Simulation summary

Compound	System	Functional	Remark	Binding energy of F relative to an interstitial F 5.3 Å into the amorphous SiO2, EF at the valence-band maximum of Si0.75Ge0.25 (positive = bound) [eV]	Fluorine binding energy relative to the interstitial 5.3 Å inside amorphous SiO2, with the Fermi level at the middle of the Si0.75Ge0.25 band gap (positive if bound) [eV]	F passivation (binding) energy vs. interstitial F at 5.3 Å depth in amorphous SiO2, EC − EF = 0 in Si0.75Ge0.25, positive if bound [eV]
O dangling bond (backed by one Si) with added F near the interface of SiO2 on Si0.75Ge0.25(001) strained to Si	5.4 Å into the amorphous SiO2 from interface 1	hybrid DFT (HSE06)	one site in one model; the site was built around H, so may be tight; a lower structure may be missing; the passivant doesn't stay bonded at the defect; the defect moves or rebonds away from this site; not checked against measurements	-0.38	-0.84	-1.30